Within r²SCAN, harmonic, TiSn2O4 in #135 is found to have a top of the phonon spectrum by r2SCAN of 654 cm⁻¹, a lowest phonon among the waves that double the cell (negative if imaginary) by r2SCAN of 14 cm⁻¹, a ratio of the lowest phonon gap's upper edge to its lower (1 if there is no gap) by r2SCAN of 1 and a harmonic heat capacity per volume at 298 K by r2SCAN of 2.175 MJ/(m³·K).

Within r²SCAN+U, brannerite-type magnesium metavanadate in #12 (temperature: 300) is found to have a lattice thermal conductivity along c at 300 K by the Boltzmann equation in r2SCAN+U of 4.42 W/(m K).

Ag2HgSiTeS3 in #8 was studied in r²SCAN+rVV10, where its shear modulus equals 15 GPa and its Young's modulus equals 42 GPa.

Within r2SCAN, Na3Pd2O4 in Cmcm is found to have a largest atomic moment of 0.25 μB, a magnetisation of 0.00 T and a lead of parallel spins over the best other order of -2 meV per magnetic atom.